{"formula": "ZrAs2O6F2", "sg": "P-3m1", "case": "at 4 GPa", "xc": "r²SCAN0", "theoretical band gap [eV]": 6.87}
{"formula": "trigonal Hg3Mg5S5Se3", "sg": "P3m1, No. 156", "xc": "sX-LDA", "theoretical band gap [eV]": 0.91}
{"formula": "hexagonal RbScTe2", "sg": "P63/mmc, No. 194", "case": "+1.6% (0001) biaxial strain, out-of-plane dimension fixed", "xc": "DD-PBE0", "theoretical band gap [eV]": 1.84}
{"formula": "monoclinic CsH2KS2", "sg": "Pm, No. 6", "case": "biaxially strained by -1% in the (100) plane", "xc": "DFT-HSE06", "theoretical band gap [eV]": 4.08}
{"formula": "tetragonal As2ScSi2Zr", "sg": "P4mm, No. 99", "xc": "HISS", "theoretical band gap [eV]": 0.00}
{"formula": "orthorhombic AsP2Ta3", "sg": "Fdd2, No. 43", "xc": "GAM", "theoretical band gap [eV]": 0.00}
{"formula": "tetragonal Ag2Al8RhTi", "sg": "P422, No. 89", "xc": "HSE12s", "theoretical band gap [eV]": 0.00}
{"formula": "zinc-blende CdSe", "sg": "F-43m", "xc": "evGW0@r²SCAN", "theoretical band gap [eV]": 1.42, "measured": "band gap = 1.7 eV (zincblende, 300 K)"}
{"formula": "rhombohedral Cu4Ni2Sb3Sn3", "sg": "R32, No. 155", "xc": "WC", "theoretical band gap [eV]": 0.00}
{"formula": "rhombohedral AgCu5", "sg": "R32, No. 155", "xc": "DFT-HSE06", "theoretical band gap [eV]": 0.00}
{"formula": "tetragonal BeBr4Li2", "sg": "I-42m, No. 121", "xc": "WC", "theoretical band gap [eV]": 4.99}
{"formula": "trigonal As2EuMg2", "sg": "P-3m1, No. 164", "case": "biaxially strained by -1.5% in the (0001) plane", "xc": "DFT-HSE06", "remark": "doubtful", "theoretical band gap [eV]": 1.08}
{"formula": "tetragonal Ca2CsRbSb2", "sg": "P4mm, No. 99", "xc": "DSH+SOC", "theoretical band gap [eV]": 2.56}
{"formula": "trigonal Ga3Pd2", "sg": "P-3m1, No. 164", "xc": "SCAN", "theoretical band gap [eV]": 0.00}
{"formula": "orthorhombic Al3N4Sc", "sg": "Amm2, No. 38", "case": "at 4 GPa", "xc": "LAK", "theoretical band gap [eV]": 3.62}
{"formula": "Zr2PdN", "sg": "R-3m", "xc": "DFT-r2SCAN", "theoretical band gap [eV]": 0.00}
{"formula": "rhombohedral KLu2NbO6", "sg": "R3, No. 146", "xc": "r²SCAN+D3(BJ)", "theoretical band gap [eV]": 4.01}
{"formula": "tetragonal BBaCu2P", "sg": "I4mm, No. 107", "xc": "HISS", "theoretical band gap [eV]": 0.00}
{"formula": "orthorhombic BiCu2Tl", "sg": "Pmmn, No. 59", "xc": "optB86b-vdW", "theoretical band gap [eV]": 0.00}
{"formula": "MgIrZn2", "sg": "P4/mmm", "xc": "MS2", "theoretical band gap [eV]": 0.00}
{"formula": "tetragonal BaLu2Se5Zn", "sg": "I4/mcm, No. 140", "xc": "HISS", "theoretical band gap [eV]": 1.75}
{"formula": "HfTiS2Se2", "sg": "P3m1", "xc": "DFT-r2SCAN", "theoretical band gap [eV]": 0.32}
{"formula": "tetragonal InV2", "sg": "I4/mmm, No. 139", "case": "+3% uniaxial strain parallel to [001]", "xc": "DFT-r2SCAN", "theoretical band gap [eV]": 0.00}
{"formula": "orthorhombic tantalum(V) oxide", "sg": "Cmmm, No. 65", "xc": "DFT-r2SCAN", "theoretical band gap [eV]": 2.68, "measured": "Ta2O5 (phase not stated): band gap = 4.0 eV (approximate)"}